At the HSE06 level, an Au substitutional on Si in beta-N$_{4}$Si$_{3}$ (charge -2, spin 1/2, about C1 symmetry, nucleus: N with 3 Si at 1.72 to 1.75 Å, 4.65 Å from the atom with the most spin) shows a principal ¹⁴N hyperfine value (smallest in size) of 3.99 MHz, a principal ¹⁴N hyperfine value (middle in size) of 4.07 MHz, a principal ¹⁴N hyperfine value (largest in size) of 7.51 MHz and a core-polarization part of the isotropic ¹⁴N hyperfine coupling of -1.01 MHz.
At the transition-state theory on r2SCAN+rVV10 level, the reaction Hf(NEtMe)4 → Hf(NEtMe)3* + NEtMe* (Hf(NEtMe)4 = tetrakis(ethylmethylamido)hafnium) at a full inhibitor layer of 3-hexyne (bound by hexyne → C6H9* + ½ H2; 2.7 per nm²) on clean Cu(111) surface (supercell area 1.48 nm², p$_{gas}$ = 10 Pa) (remark: not checked against measurements; an unconfirmed saddle; the product can fall back, so it assumes a further step that takes 1 s; with estimated vibrations) shows a log10 of the net rate per site in s⁻¹, ignoring competing reactions (150 °C) of -30.6, a log10 of the net rate per site in s⁻¹, ignoring competing reactions (250 °C) of -27.4 and a log10 of the net rate per site in s⁻¹, ignoring competing reactions (350 °C) of -25.6.
At the r2SCAN+rVV10 level, Sn4 cluster on Ru(0001) (energetically preferred 3D or upright adsorption geometry) (remark: the program warned about an electronic state) shows a shortest Sn-Sn distance within the cluster of 2.93 Å, a shortest distance to a surface Ru atom of 2.59 Å, a net Bader charge on the cluster of 0.81 e, a net Hirshfeld spin moment on the cluster of 0.0 μB and an adhesion energy against the free cluster frozen in this shape (positive if bound) of 10.05 eV.
At the r2SCAN on r2SCAN+rVV10 geometries level, a Hf atom (in C13H17Hf; bonded to 11 C, and to O of the surface) of the adsorbed product of the step O-H* + Hf(MeCp)2Me(OMe) → O-Hf(MeCp)2Me* + MeOH on surface-hydroxylated m-HfO$_{2}$($\bar{1}$11) (2.3 OH_t and 2.3 OH_br per nm²) (coverage 0.76 × 10¹⁴ cm⁻²) (remark: the product may have lower forms) shows a Bader charge of Hf (ground state) of 2.21 e, a Bader charge of Hf (with the core hole, counting its charge) of 2.13 e and an adsorbate's gain of Bader electrons with the core hole (which overstates the charge transfer) of 0.26.
At the transition-state theory on ωB97M-V//r2SCAN+rVV10 with a CCSD(T) cluster correction level, the reaction O-H* + O-Si(SiCl3)Cl2* → (O)2Si(SiCl3)Cl* + HCl (later ligand exchange; following O-H* + Si2Cl6 → O-Si(SiCl3)Cl2* + HCl; the grafted Si is bonded to one O of the surface; SiCl3 = trichlorosilyl) on amorphous SiO$_{2}$ surface with an OH density of 4.1 nm⁻² (1.45 nm² supercell) (remark: r2SCAN+rVV10 missed its lab check on barriers; may be largely strain; one patch of a glass that a learned potential made) shows a log10 of the rate constant of crossing the barrier in s⁻¹ (100 °C) of -11.8, a log10 of the rate constant of crossing the barrier in s⁻¹ (200 °C) of -6.8, a log10 of the rate constant of crossing the barrier in s⁻¹ (300 °C) of -3.6 and a log10 of the rate constant of crossing the barrier in s⁻¹ (400 °C) of -1.4.
According to ωB97M-V/SMD//B3LYP-D4, the aqueous-phase reaction of HF with Si(OH)$_{3}$-SiH$_{3}$ (Si cluster model) that breaks the Si-Si bond (1 further explicit water, etchant at 1 mol/L, an alternative to the lowest path found, associative path) (remark: this method missed its lab check) has a Gibbs energy barrier at 25 °C (largest rise from the reactants or any minimum reached first) of 98.1 kJ/mol.
At the RPBE//rev-vdW-DF2 level, BI* dissociation to B* and I* on the Mo(110) surface (remark: no saddle was found on the path) shows an energy of the proposed path's top above the adsorbed reactant of 0.00 eV.
At the PBEsol level, Mo segregant at the coincidence interface between Rh(111) and β-Si$_{3}$N$_{4}$(0001) (1 solute per 1.56 nm², 25:3 surface unit cell match, twist angle 30°, Si$_{3}$N$_{4}$ strain 2% and 2%) (remark: the same calculation in r2SCAN missed its lab check; an idealized interface, with no sites tried inside the Si3N4) shows a Rice-Wang change in the work of separation per solute atom (negative if embrittling) (solute on the Rh fracture surface) of -0.12 eV.
According to LDA, oxygen-deficient ferroelectric o-phase ZrO$_{2}$ (Pca2_1), uncompensated, O-site vacancy fraction 1.56% (stress-free Zr$_{32}$O$_{63}$ supercell, uniform polarization switching with interchange of the polar and nonpolar layers) (remark: the same calculation in r2SCAN+rVV10 missed its lab check; real films switch at far lower fields) has an intrinsic coercive field from the path's steepest slope (forward) of 10.9 MV/cm and an intrinsic coercive field from the path's steepest slope (backward) of 9.1 MV/cm.
At the HSE06 level, an In vacancy defect in bixbyite In$_{2}$O$_{3}$ (charge -2, spin 1/2, on the In site with 6 O at a mean 2.19 Å, about C1 symmetry, nucleus: In with 6 O at 2.15 to 2.20 Å, 2.2 Å from the atom with the most spin) (remark: this charge is never the stable one; the isotropic part lacks core polarization) shows an isotropic ¹¹⁵In hyperfine coupling a of -162 MHz and an axial ¹¹⁵In hyperfine coupling b (A∥ = a + 2b) of -0.71 MHz.
At the PBEsol level, oxygen-deficient ferroelectric o-phase HfO$_{2}$ (Pca2_1), uncompensated, O-site vacancy fraction 1.56% (single-domain (111)-oriented film, -2% biaxial strain, Hf$_{32}$O$_{63}$ supercell, axis 1 along the long axis, axis 3 along the polarization referenced to fluorite) (remark: not checked against measurements) shows a piezoelectric constant d33,f of a clamped film (along its normal) of -2.38 pm/V.
According to DD-PBE0 on HSE06 geometries, a N substitutional on O paired with an O vacancy defect in rutile O$_{2}$Sn [P4$_{2}$/mnm, tetragonal] (charge +2, spin 1/2, about C2v symmetry, nucleus: Sn with 5 O at 2.03 to 2.06 Å and 1 N at 2.25 Å, 2.25 Å from the atom with the most spin) has a net spin on the atom (in its Voronoi cell) of -0.004 electrons.